First-principles data

Compound & Symmetry & Case & Method & Remark & Result \\
\hline
ZnF2(110) with one added ZnF2 unit & - & ligand transfer F* + SiHCl(CH3)2 → Cl* + SiHF(CH3)2, which hands Cl to the added Zn atom (originally bonded to 5 F), 1.65 nm² cell & HSE06-D3(BJ)//r2SCAN+rVV10 & not checked against measurements; the product has a lower form & ΔE$_{rxn}$ from the most strongly bound state found to the separated products 1.19 eV \\
product complex of the gas-phase ligand exchange Ti(CH3)CpCl2 + Al(CH3)3 → Ti(CH3)2CpCl + Al(CH3)2Cl & - & multiplicity: singlet & ωB97M-V//ωB97X-D3(BJ) & not checked against measurements & enthalpy at 298 K with respect to the infinitely separated reactants -69.5 kJ mol⁻¹ \\
amorphous In-Ga-Zn oxide (In:Ga:Zn = 3:2:1) & - & O atom (bonded to 2 In and 1 Ga; 3.01 Å from the defect) at an O vacancy (charge 0; the missing O was bonded to 3 In and 1 Ga; nearest metals Ga at 1.6 Å, In at 2.0 Å, In at 2.6 Å, In at 2.6 Å and In at 3.6 Å) & HSE06 on r2SCAN geometries & such values missed their lab check; a learned potential made the glass & nuclear quadrupole coupling constant C_Q of ¹⁷O 6.32 MHz \\
H/Ge(111) at a coverage of one H on every top-layer Ge atom & - & etch step (*Ge)GeCl3 → *GeCl + GeCl2(g) (GeCl2 leaving), 1.25 nm² supercell & rev-vdW-DF2//r2SCAN+rVV10 & r2SCAN+rVV10 missed its lab check on desorption & ΔE$_{rxn}$ (to separated products) 0.86 eV; E$_{des}$ of the gaseous product 0.53 eV \\
amorphous In-Ga oxide (In:Ga = 3:1) & - & O atom (bonded to 2 In and 1 Ga; 3.49 Å from the defect) at interstitial H (charge -1; as a hydroxyl; nearest metals In at 2.3 Å, In at 2.4 Å, In at 2.7 Å, In at 2.9 Å and In at 2.9 Å) & HSE06 on r2SCAN geometries & such values missed their lab check; a learned potential made the glass; metals trap two of the electrons, and in HSE06 such forms are almost never as stable as charge +1 & nuclear quadrupole coupling constant C_Q of ¹⁷O 5.96 MHz \\
interstitial carbon close to the interface of nitridated SiO$_2$ on the polar faces of 4H-SiC & - & 5.6 Å into the amorphous SiO2 from interface 1, the Si face, (0001), of 4H-SiC against nitrided SiO2, bonded to 1 O + 1 Si at charge +2, bonded to 1 O + 2 Si at charge -1 & r2SCAN & one site in one model; includes a wider rearrangement of the stack; not converged with the cell's size; the same calculation in HSE06 missed its lab check & effective U for charge state +1 1.08 eV \\
amorphous oxide with a metal composition of In:Ga:Zn = 2:3:1 & - & O atom (bonded to 2 Ga and 1 Zn; 3.74 Å from the defect) at an O vacancy (charge +2; the missing O was bonded to 2 Ga and 1 Zn; nearest metals Zn at 2.2 Å, In at 2.5 Å, Ga at 2.7 Å, Ga at 3.0 Å and Zn at 3.2 Å) & r2SCAN & not checked against measurements; a learned potential made the glass; without the cell's charged background, about 0.2 eV higher per unit of positive charge; with the core hole its sign may differ & initial-state O 1s core-level binding energy shift relative to the O average in the defect-free film 0.10 eV; defect-induced initial-state shift in the O 1s binding energy of the same atom -0.01 eV \\
germanium- and titanium-codoped Hf$_{0.5}$Zr$_{0.5}$O$_2$, space group Pbcn (No. 60), cation-site fractions 3.12% Ge and 3.12% Ti & - & relaxed lattice parameters and positions (zero stress), one Hf$_{15}$Zr$_{15}$GeTiO$_{64}$ SQS, no configurational averaging & r2SCAN & not checked against measurements & calculated band gap (counting any defect levels) 3.93 eV \\
interstitial N at the coincidence interface of Si-terminated NiSi2(111) with O-terminated α-quartz SiO2(0001) & - & areal solute density 1/0.88 nm⁻², commensurate 7:4 surface cells, θ = 19.1°, ε(SiO$_2$) = 2.4%, 2.4% & r2SCAN & this method missed its lab check; an idealized interface, with no sites tried inside the SiO2; the partner has distorted; may depend strongly on the coverage; the conductor would break within itself first; the bare oxygen-rich face may have a lower form & Rice-Wang change in cleavage work per impurity atom (negative when embrittling), impurity left on the NiSi$_2$ side of the cleaved interface 0.27 eV; change in work of separation per unit area, solute on the NiSi$_2$ fracture surface 0.05 J/m^2 \\
aqueous reaction SiF$_3$-N(SiH$_3$)$_2$ + F⁻ (Si–N cleavage, SiN_x cluster model) & - & 1 explicit waters beyond the reactants, c(etchant) = 1 mol/L, associative & r2SCAN-D4/SMD//B3LYP-D4 & this method missed its lab check; in ωB97M-V/SMD it lies below a neighboring minimum, so is no barrier from that side; with so few waters the separated reactants lie too high, so the etchant seems too reactive & activation free energy from the separated reactants to the first transition state (Si–F bond formation) at 25 °C 25.7 kJ mol⁻¹ \\
V_In with 2 added H near the a-HfO$_2$/a-In$_2$O$_3$ interface & - & distance from interface 1 into the amorphous In$_2$O$_3$: 3.0 Å & TASK & one site in one model; one charge is only metastable; the glass itself may hold the carrier; includes a wider rearrangement of the stack; the same calculation in HSE06 missed its lab check & E(+5/+3) − E$_V$, with E$_V$ of amorphous In$_2$O$_3$ -0.07 eV; E(+2/+1) − E$_V$, with E$_V$ of amorphous In$_2$O$_3$ -0.70 eV \\
tantalum nitride (TaN) & P$\bar{6}$m2, no. 187 & cleavage along a (10$\bar{1}$0) plane doped with F at N sites, WC-type structure, 2.95 F per nm² or 1 per 4 primitive surface cells, neutral cell, cleaved between planes 1.70 Å apart, N-terminated on one side and Ta-terminated on the other & r2SCAN+rVV10 on r2SCAN geometries & not checked against measurements; r2SCAN probably overstates the clean faces' magnetism & W$_{sep}$(with F) − W$_{sep}$(pure) per F atom for rigid cleavage -5.70 eV; peak cohesive stress in unrelaxed cleavage, approximated by the stress at r2SCAN's peak-stress opening 47.9 GPa; relative shift of the maximum traction from the pure-crystal value, estimated at the opening of maximum traction in r2SCAN -26.3 % \\